{"formula": "La2O3(0001) (hexagonal, hydroxylated, 10.0 OH/nm²)", "case": "surface O atom (bonded to 2 La, and to Ti of the adsorbate; 0.1 Å below the adsorbate-free surface's top heavy atom) beside the adsorbed product of the step O-H* + Ti(NMe2)4 → O-Ti(NMe2)3* + HNMe2, adsorbed at a surface density of 0.83 × 10¹⁴ per cm²", "xc": "PBEsol ΔSCF on r2SCAN+rVV10 geometries", "remark": "its lab check passed, but had no case like this; one of several forms of this termination; the surface is metastable, as it has a lower form; the substrate's O line converged slowly; the product may have lower forms; a little less sure, as it converged slowly", "XPS chemical shift of O 1s from the substrate component [eV]": 0.69}
{"formula": "amorphous Ga-Zn oxide (Ga:Zn = 5:1)", "case": "O atom (neighbours Ga at 1.86 Å (which has 4 O), Ga at 1.86 Å (4 O), Ga at 1.97 Å (4 O); 2.4 Å from the defect) at an O vacancy (charge 0; the missing O was bonded to 3 Ga; nearest metals Ga at 1.4 Å, Ga at 1.6 Å, Ga at 2.0 Å, Ga at 2.8 Å and Zn at 3.1 Å)", "xc": "LAK ΔSCF on r2SCAN geometries", "remark": "not checked against measurements; a learned potential made the glass", "O 1s binding energy relative to the average for oxygen in the defect-free film [eV]": 0.18}
{"formula": "pristine Cu(111)", "case": "O atom (bonded to C and Ti) of intact adsorbed Ti(OiPr)4, adsorbed at a surface density of 0.67 × 10¹⁴ per cm²", "xc": "RPBE ΔSCF on r2SCAN+rVV10 geometries", "remark": "not checked against measurements; the hole is probably overscreened in this small cell; a charge-transfer final state, so the main line may lie higher", "core-level O 1s binding-energy shift (relative to O bonded to C and Ti in gaseous Ti(OiPr)4, after adding the adsorbate-free surface's work function) [eV]": 0.69}
{"formula": "amorphous In-Zn-O with In:Zn = 1:5", "case": "O atom (of a hydroxyl; neighbours Zn at 2.03 Å (which has 4 O), Zn at 2.13 Å (5 O), In at 2.19 Å (5 O); H at 1.011 Å; 1.01 Å from the defect) at interstitial H (charge -1; as a hydroxyl; nearest metals Zn at 2.5 Å, Zn at 2.6 Å, Zn at 2.6 Å, Zn at 2.7 Å and In at 2.7 Å)", "xc": "HSE06 ΔSCF on r2SCAN geometries", "remark": "a learned potential made the glass; it may ionize in a larger cell; metals trap two of the electrons, and in HSE06 such forms are almost never as stable as charge +1; includes a lasting rearrangement of the glass; without the cell's charged background, about 0.2 eV higher per unit of positive charge", "O 1s binding energy relative to the average for oxygen in the defect-free film [eV]": 1.43}
{"formula": "amorphous In-Ga-Zn-O (In:Ga:Zn = 1:1:2)", "case": "O atom (neighbours Zn at 1.97 Å (which has 4 O), Zn at 2.03 Å (4 O), In at 2.08 Å (5 O), In at 2.15 Å (5 O)), defect-free, melt-quenched sample 8", "xc": "HSE06 ΔSCF on r2SCAN geometries", "remark": "not checked against measurements; a learned potential made the glass", "O 1s binding energy relative to the average for oxygen in the defect-free film [eV]": 0.00}
{"formula": "low-density amorphous InGaZnO4 (5.53 g/cm³)", "case": "O atom (of those within 4 Å) whose 1s level changes most at interstitial H (charge -1)", "xc": "LAK ΔSCF on r2SCAN geometries", "remark": "not checked against measurements; a learned potential made the glass; without the cell's charged background, about 0.2 eV higher per unit of positive charge; some sites include a lasting rearrangement of the glass; most sites probably have a lower form", "O 1s BE shift vs. the defect-free film's O mean (average of 32 sites) [eV]": -0.43, "minimum ΔEB(O 1s) over 32 sites, referenced to the mean for O in the defect-free film [eV]": -1.12, "O 1s BE shift vs. the defect-free film's O mean (highest of 32 sites) [eV]": 0.17}
{"formula": "monoclinic ZrO2", "sg": "P21/c", "case": "Hf on Zr's site next to interstitial O, charge -2, atom: O with 3 Zr at 2.09 to 2.19 Å and 5 O at 2.36 to 2.62 Å, part of the defect", "xc": "PBEsol ΔSCF on r2SCAN geometries", "remark": "such values missed their lab check", "O 1s core-level shift with respect to the site-averaged pristine bulk value [eV]": -1.26}
{"formula": "amorphous In-Ga-Zn-O (In:Ga:Zn = 3:2:1)", "case": "O atom (neighbours Ga at 1.90 Å (which has 5 O), Zn at 1.93 Å (4 O), Zn at 1.97 Å (5 O), In at 2.64 Å (5 O); 2.66 Å from the defect) at an O vacancy (charge +2; the missing O was bonded to 2 In, 1 Ga and 1 Zn; nearest metals In at 2.4 Å, In at 2.5 Å, Ga at 2.6 Å, Zn at 2.9 Å and Zn at 3.0 Å)", "xc": "r2SCAN ΔSCF", "remark": "not checked against measurements; a learned potential made the glass; without the cell's charged background, about 0.2 eV higher per unit of positive charge", "O 1s binding energy relative to the average for oxygen in the defect-free film [eV]": 0.13}